Computed values

amorphous Ta$_{0.39}$Zr$_{0.38}$Hf$_{0.23}$O$_{2.195}$ was studied in r2SCAN+rVV10 (remark: a learned potential made the glass), where its mean Born charge (Hf) equals 5.22 e, its mean Born charge (O) equals -2.53 e, its mean Born charge (Ta) equals 6.04 e and its mean Born charge (Zr) equals 5.27 e.

Within r2SCAN+rVV10, amorphous Hf$_{0.89}$La$_{0.11}$O$_{x}$N$_{y}$ (N/(N+O) = 0.05) (remark: a learned potential made the glass) is found to have a density of 9.17 g/cm³.

amorphous As$_{36}$Ge$_{27}$Te$_{37}$ was studied in r2SCAN+rVV10 (remark: a learned potential made the glass), where its harmonic heat capacity (500 K) equals 0.262 J/(g K) and its harmonic heat capacity (600 K) equals 0.263 J/(g K).

Within r2SCAN+rVV10, amorphous Ta$_{0.95}$Al$_{0.05}$O$_{2.45}$ (remark: a learned potential made the glass; this method failed its lab check; its conductivities tend to be low) is found to have a Allen-Feldman thermal conductivity at 300 K of 0.680 W/(m K) and a thermal diffusivity at 300 K of 0.314 mm²/s.

amorphous Si$_{0.81}$B$_{0.19}$O$_{x}$N$_{y}$ (N/(N+O) = 0.68) was studied in r2SCAN+rVV10 (remark: a learned potential made the glass), where its harmonic heat capacity (500 K) equals 0.999 J/(g K) and its harmonic heat capacity (600 K) equals 1.08 J/(g K).

Within r2SCAN+rVV10, amorphous Si$_{28}$Te$_{72}$ (remark: a learned potential made the glass) is found to have a harmonic heat capacity (100 K) of 0.171 J/(g K), a harmonic heat capacity (150 K) of 0.200 J/(g K), a harmonic heat capacity (200 K) of 0.217 J/(g K), a harmonic heat capacity (250 K) of 0.227 J/(g K), a harmonic heat capacity (300 K) of 0.233 J/(g K) and a harmonic heat capacity (400 K) of 0.240 J/(g K).

amorphous Ge24As7Se40Te29 was studied in r2SCAN+rVV10 (remark: a learned potential made the glass; this method failed its lab check; its conductivities tend to be low), where its Allen-Feldman thermal conductivity (600 K) equals 0.129 W/(m K).

amorphous C62Si38 at 2.567 g/cm³ was studied in r2SCAN+rVV10 (remark: a learned potential made the glass; this method failed its lab check; its conductivities tend to be low), where its Allen-Feldman thermal conductivity at 300 K equals 1.16 W/(m K) and its thermal diffusivity at 300 K equals 0.592 mm²/s.

amorphous In$_{0.49}$Sn$_{0.37}$Si$_{0.14}$O$_{1.755}$ was studied in r2SCAN+rVV10 (remark: a learned potential made the glass), where its harmonic heat capacity (100 K) equals 0.167 J/(g K), its harmonic heat capacity (150 K) equals 0.245 J/(g K), its harmonic heat capacity (200 K) equals 0.306 J/(g K), its harmonic heat capacity (250 K) equals 0.353 J/(g K), its harmonic heat capacity (300 K) equals 0.387 J/(g K) and its harmonic heat capacity (400 K) equals 0.433 J/(g K).

Within r2SCAN+rVV10, amorphous Zn$_{0.48}$Sn$_{0.35}$Ga$_{0.17}$O$_{1.435}$ (remark: a learned potential made the glass) is found to have an electronic dielectric constant of 4.09 and a static dielectric constant of 14.9.

amorphous Ge$_{21}$In$_{20}$P$_{12}$Se$_{47}$ was studied in r2SCAN+rVV10 (remark: a learned potential made the glass), where its mean Born charge (Ge) equals 1.93 e, its mean Born charge (In) equals 3.22 e, its mean Born charge (P) equals -0.36 e and its mean Born charge (Se) equals -2.14 e.

amorphous Ti13Te87 oxide was studied in r2SCAN+rVV10 (remark: a learned potential made the glass), where its Cahill-Pohl minimum thermal conductivity at 300 K equals 0.61 W/(m K), its Cahill-Pohl minimum thermal conductivity at high temperature equals 0.64 W/(m K), its longitudinal speed of sound equals 3.31 km/s and its transverse speed of sound equals 1.87 km/s.